PbSn₄Si₃ in R3m, rhombohedral was studied in PET-OMat-S (machine-learned potential), where its G_VRH equals 21.82 GPa, its Young's modulus E in the Hill approximation equals 55.99 GPa, its elastic tensor component C11 equals 72.84 GPa, its elastic tensor component C12 equals 28.46 GPa, its elastic tensor component C13 equals 24.97 GPa and its elastic tensor component C33 equals 85.43 GPa. Sn₄AgPd in P4/mmm, tetragonal was studied in MACE-MPA-0 (machine-learned potential), where its G_VRH equals 17.39 GPa, its Young's modulus E in the Hill approximation equals 47.73 GPa, its elastic tensor component C11 equals 85.30 GPa, its elastic tensor component C12 equals 57.55 GPa, its elastic tensor component C13 equals 46.74 GPa and its elastic tensor component C33 equals 89.96 GPa. GaZn₃Sr in I4mm, tetragonal was studied in PET-OMat-S (machine-learned potential), where its G_VRH equals 19.24 GPa, its Young's modulus E in the Hill approximation equals 50.62 GPa, its elastic tensor component C11 equals 78.57 GPa, its elastic tensor component C12 equals 13.67 GPa, its elastic tensor component C13 equals 42.19 GPa and its elastic tensor component C33 equals 59.96 GPa. ScBaTe₂F in P4/mmm, tetragonal was studied in PET-MAD-S 1.6 (machine-learned potential), where its G_VRH equals 33.60 GPa, its Young's modulus E in the Hill approximation equals 83.28 GPa, its elastic tensor component C11 equals 106.7 GPa, its elastic tensor component C12 equals 29.79 GPa, its elastic tensor component C13 equals 18.58 GPa and its elastic tensor component C33 equals 132.4 GPa. Within PET-OMAD-S (machine-learned potential), V4AlC2P in P-6m2 is found to have a G_VRH of 120.0 GPa, a Young's modulus E in the Hill approximation of 296.8 GPa, an elastic tensor component C11 of 315.0 GPa, an elastic tensor component C12 of 85.52 GPa, an elastic tensor component C13 of 146.0 GPa and an elastic tensor component C33 of 312.0 GPa. Within SevenNet-l3i5 (machine-learned potential), InGe₂Sb in I4̄2d, tetragonal is found to have a G_VRH of 8.68 GPa, a Young's modulus E in the Hill approximation of 24.51 GPa, an elastic tensor component C11 of 60.23 GPa, an elastic tensor component C12 of 40.62 GPa, an elastic tensor component C13 of 39.35 GPa and an elastic tensor component C33 of 58.22 GPa. InAg₂ScO₄ in P3̄m1, trigonal was studied in PET-OMAD-S+D3(BJ) (machine-learned potential), where its G_VRH equals 25.38 GPa, its Young's modulus E in the Hill approximation equals 71.61 GPa, its elastic tensor component C11 equals 190.9 GPa, its elastic tensor component C12 equals 76.21 GPa, its elastic tensor component C13 equals 93.49 GPa and its elastic tensor component C33 equals 349.0 GPa. SnAlLiS₄ in I4̄, tetragonal was studied in DFT (PBEsol), where its G_VRH equals 15.28 GPa, its Young's modulus E in the Hill approximation equals 38.65 GPa, its elastic tensor component C11 equals 40.28 GPa, its elastic tensor component C12 equals 12.45 GPa and its elastic tensor component C13 equals 26.41 GPa. NiCo₃La₂ in R3̄m, rhombohedral was studied in MACE-MPA-0 (machine-learned potential), where its G_VRH equals 15.63 GPa, its Young's modulus E in the Hill approximation equals 44.68 GPa, its elastic tensor component C11 equals 137.2 GPa, its elastic tensor component C12 equals 105.1 GPa, its elastic tensor component C13 equals 86.28 GPa and its elastic tensor component C33 equals 127.5 GPa. Within SevenNet-0 (machine-learned potential), InPdAu₂Cu in P3m1, trigonal is found to have a G_VRH of 12.64 GPa, a Young's modulus E in the Hill approximation of 36.45 GPa, an elastic tensor component C11 of 130.8 GPa, an elastic tensor component C12 of 109.1 GPa, an elastic tensor component C13 of 77.33 GPa and an elastic tensor component C33 of 157.6 GPa. NiCoMo₂Ti₈ in I4/mmm, tetragonal was studied in EAM (force field), where its G_VRH equals 48.25 GPa, its Young's modulus E in the Hill approximation equals 129.2 GPa, its elastic tensor component C11 equals 231.9 GPa, its elastic tensor component C12 equals 60.04 GPa, its elastic tensor component C13 equals 121.6 GPa and its elastic tensor component C33 equals 141.1 GPa. Within PET-OMAD-S (machine-learned potential), Mg₅CaSb₄ in P3̄m1, trigonal is found to have a G_VRH of 22.11 GPa, a Young's modulus E in the Hill approximation of 56.46 GPa, an elastic tensor component C11 of 75.35 GPa, an elastic tensor component C12 of 35.43 GPa, an elastic tensor component C13 of 22.58 GPa and an elastic tensor component C33 of 70.03 GPa. Pb₃Al in Pm3̄m, cubic was studied in EAM (force field), where its G_VRH equals 13.65 GPa, its Young's modulus E in the Hill approximation equals 37.76 GPa, its ω_max(Γ) of the simulation cell equals 116.8 cm-1, its mixing enthalpy (reference states: Pb and Al, both in space group Fm3̄m) equals 158.2 meV atom⁻¹, its Poisson's ratio νH in the Hill approximation equals 0.384 and its longitudinal wave velocity of the polycrystalline aggregate equals 2.710 km s⁻¹. Ti₃Ge in Pm3̄m, cubic was studied in PET-OMAD-S (machine-learned potential), where its G_VRH equals 30.12 GPa, its Young's modulus E in the Hill approximation equals 83.20 GPa, its elastic tensor component C11 equals 130.8 GPa, its elastic tensor component C12 equals 109.9 GPa, its elastic tensor component C13 equals 110.0 GPa and its elastic tensor component C33 equals 130.6 GPa. Within PET-OMAD-S (machine-learned potential), AlZnAuSc in F4̄3m, cubic is found to have a G_VRH of 28.30 GPa, a Young's modulus E in the Hill approximation of 77.84 GPa, an elastic tensor component C11 of 119.6 GPa, an elastic tensor component C12 of 96.04 GPa, an elastic tensor component C44 of 50.22 GPa and a Poisson's ratio νH in the Hill approximation of 0.375. Pd₅FePt₂ in I4/mmm, tetragonal was studied in PET-OMat-S (machine-learned potential), where its G_VRH equals 60.00 GPa, its Young's modulus E in the Hill approximation equals 158.8 GPa, its ω_max(Γ) of the simulation cell equals 226.1 cm-1, its enthalpy of mixing ΔH_mix from the Pm3̄m end members PtPd₃ and PtFe₃ equals -40.09 meV atom⁻¹, its Poisson's ratio νH in the Hill approximation equals 0.323 and its longitudinal wave velocity of the polycrystalline aggregate equals 4.119 km s⁻¹. Within SevenNet-l3i5 (machine-learned potential), TaV2C2 in Immm is found to have a G_VRH of 103.0 GPa, a Young's modulus E in the Hill approximation of 272.3 GPa, a Poisson's ratio νH in the Hill approximation of 0.321, a longitudinal wave velocity of the polycrystalline aggregate of 6.638 km s⁻¹, a polycrystalline transverse sound velocity of 3.406 km s⁻¹ and an elastic-constant Debye temperature TD of 503.6 K. Bi₂Ca₂O₇ in P1̄, triclinic was studied in PET-OMat-S (machine-learned potential), where its G_VRH equals 21.13 GPa, its Young's modulus E in the Hill approximation equals 57.03 GPa, its Poisson's ratio νH in the Hill approximation equals 0.349, its longitudinal wave velocity of the polycrystalline aggregate equals 4.081 km s⁻¹, its polycrystalline transverse sound velocity equals 1.964 km s⁻¹ and its elastic-constant Debye temperature TD equals 256.6 K. AuTa₈ in I4/mmm, tetragonal was studied in PET-OMat-S (machine-learned potential), where its G_VRH equals 56.57 GPa, its Young's modulus E in the Hill approximation equals 154.6 GPa, its elastic tensor component C11 equals 251.8 GPa, its elastic tensor component C12 equals 162.6 GPa, its elastic tensor component C13 equals 166.7 GPa and its elastic tensor component C33 equals 240.4 GPa. Within PET-OMat-S (machine-learned potential), Au₂GeTe₃ in Imm2, orthorhombic is found to have a G_VRH of 12.12 GPa, a Young's modulus E in the Hill approximation of 33.47 GPa, a Poisson's ratio νH in the Hill approximation of 0.381, a longitudinal wave velocity of the polycrystalline aggregate of 2.896 km s⁻¹, a polycrystalline transverse sound velocity of 1.272 km s⁻¹ and an elastic-constant Debye temperature TD of 135.5 K. Within DFT-LDA, WHfS₂Te₂ in P6̄m2, hexagonal is found to have a G_VRH of 27.56 GPa, a Young's modulus E in the Hill approximation of 69.93 GPa, an elastic tensor component C11 of 148.1 GPa, an elastic tensor component C12 of 46.73 GPa, an elastic tensor component C13 of 19.03 GPa and an elastic tensor component C33 of 53.65 GPa. Ca2La2Zn in Cmcm was studied in SevenNet-0 (machine-learned potential), where its G_VRH equals 8.43 GPa, its Young's modulus E in the Hill approximation equals 22.68 GPa, its ω_max(Γ) of the simulation cell equals 131.8 cm-1, its enthalpy of mixing ΔH_mix from the I4/mmm end members Ca₄Zn and La₄Zn equals 42.40 meV atom⁻¹, its Poisson's ratio νH in the Hill approximation equals 0.346 and its longitudinal wave velocity of the polycrystalline aggregate equals 2.940 km s⁻¹. Within SevenNet-0 (machine-learned potential), KPO₃ in R3m, rhombohedral is found to have a G_VRH of 3.94 GPa, a Young's modulus E in the Hill approximation of 10.59 GPa, an elastic tensor component C11 of 27.02 GPa, an elastic tensor component C12 of 9.63 GPa, an elastic tensor component C13 of 4.40 GPa and an elastic tensor component C33 of 16.39 GPa. Al₃Ga₂InP₆ in Pmm2, orthorhombic was studied in GFN1-xTB (tight binding), where its G_VRH equals 34.98 GPa, its Young's modulus E in the Hill approximation equals 90.10 GPa, its Poisson's ratio νH in the Hill approximation equals 0.288, its calculated Vickers hardness (empirical relation) equals 5.281 GPa, its longitudinal wave velocity of the polycrystalline aggregate equals 6.047 km s⁻¹ and its polycrystalline transverse sound velocity equals 3.300 km s⁻¹. Within DFT (PBEsol), CuPt-ordered Ga₀.₅Al₀.₅As is found to have a G_VRH of 38.08 GPa, a Young's modulus E in the Hill approximation of 95.63 GPa, an elastic tensor component C11 of 120.2 GPa, an elastic tensor component C12 of 39.61 GPa and an elastic tensor component C13 of 30.93 GPa. Within MACE-MPA-0 (machine-learned potential), Ti₃N in P6₃22, hexagonal is found to have a G_VRH of 66.61 GPa, a Young's modulus E in the Hill approximation of 172.0 GPa, an elastic tensor component C11 of 219.4 GPa, an elastic tensor component C12 of 101.9 GPa, an elastic tensor component C13 of 80.14 GPa and an elastic tensor component C33 of 273.6 GPa. Within SevenNet-0 (machine-learned potential), AgPdYMg in F4̄3m, cubic is found to have a G_VRH of 12.95 GPa, a Young's modulus E in the Hill approximation of 36.66 GPa, a Poisson's ratio νH in the Hill approximation of 0.415, a longitudinal wave velocity of the polycrystalline aggregate of 3.678 km s⁻¹, a polycrystalline transverse sound velocity of 1.399 km s⁻¹ and an elastic-constant Debye temperature TD of 172.5 K. ZnAgCa₄ in P4/mmm, tetragonal was studied in PET-OMat-S (machine-learned potential), where its G_VRH equals 14.07 GPa, its Young's modulus E in the Hill approximation equals 35.42 GPa, its elastic tensor component C11 equals 45.18 GPa, its elastic tensor component C12 equals 13.84 GPa, its elastic tensor component C13 equals 16.93 GPa and its elastic tensor component C33 equals 34.81 GPa. Within EAM (force field), Al₂Cu₂Pt₃Ag in Fmmm, orthorhombic (remark: doubtful: it relaxed to a cell whose proportions differ from the given one's by over 8%) is found to have a G_VRH of 58.52 GPa, a Young's modulus E in the Hill approximation of 158.3 GPa, an ω_max(Γ) of the simulation cell of 316.4 cm-1, an enthalpy of mixing ΔH_mix from the P4/mmm end members Pt₂CuAl and Ag₂CuAl of 68.69 meV atom⁻¹, a Poisson's ratio νH in the Hill approximation of 0.352 and a longitudinal wave velocity of the polycrystalline aggregate of 4.486 km s⁻¹. Ta2Ti2GeSi in P4mm was studied in MACE-MPA-0 (machine-learned potential), where its G_VRH equals 92.39 GPa, its Young's modulus E in the Hill approximation equals 236.9 GPa, its elastic tensor component C11 equals 258.7 GPa, its elastic tensor component C12 equals 172.6 GPa, its elastic tensor component C13 equals 106.6 GPa and its elastic tensor component C33 equals 341.4 GPa. Within PET-OMat-S (machine-learned potential), ordered AlP₀.₇₅As₀.₂₅ in R3m, rhombohedral is found to have a G_VRH of 45.06 GPa, a Young's modulus E in the Hill approximation of 113.4 GPa, an elastic tensor component C11 of 146.7 GPa, an elastic tensor component C12 of 48.90 GPa, an elastic tensor component C13 of 39.38 GPa and an elastic tensor component C33 of 156.2 GPa. Sc3Au in Pm-3n was studied in PET-OMat-S (machine-learned potential), where its G_VRH equals 12.76 GPa, its Young's modulus E in the Hill approximation equals 36.16 GPa, its elastic tensor component C11 equals 112.9 GPa, its elastic tensor component C12 equals 52.60 GPa, its elastic tensor component C44 equals 6.54 GPa and its Poisson's ratio νH in the Hill approximation equals 0.417.